DFT (r2SCAN) predicts that Cu at the Σ5 (310)/[001] symmetric tilt GB in body-centred cubic W (solute concentration at the boundary of 1 atom/0.79 nm²) (remark: this method missed its lab check) has a segregation energy at the preferred site with respect to the substitutional position in bulk W (negative = exothermic) of -0.75 eV.